Q: What does DD-PBE0 on HSE06 geometries give for interstitial Ta in alpha-Al2O3 (R-3c) (charge 0, spin 1/2, about C1 symmetry, nucleus: O with 4 Al at 1.85 to 2.09 Å, 3.16 Å from the atom with the most spin)?
A: The isotropic hyperfine interaction with the oxygen-17 nucleus is -23.1 MHz, the ¹⁷O anisotropic hfi parameter (A∥ − a)/2 is -2.31 MHz, the ¹⁷O C_Q is 2.65 MHz and the Voronoi atomic spin population ρ is 0.029 electrons.

Task: estimate the PBEsol on HSE06 geometries result for N on O's site next to Y on Zr's site in monoclinic ZrO2 (P21/c) (charge +1, spin 1/2, on the O site with 3 Zr at a mean 2.09 Å, about C1 symmetry, nucleus: O with 3 Zr at 2.08 to 2.17 Å, 2.63 Å from the atom with the most spin).
Answer: isotropic hyperfine interaction with the oxygen-17 nucleus -3.80 MHz, ¹⁷O anisotropic hfi parameter (A∥ − a)/2 -6.03 MHz, ¹⁷O C_Q 0.47 MHz and Voronoi atomic spin population ρ 0.040 electrons